Simulation summary

1. cotunnite-type manganese(II) fluoride (001) surface, 10.3 Å film: DFT-HSE06 (remark: not the ground state) magnetic moment 1.67 Bohr magnetons per atom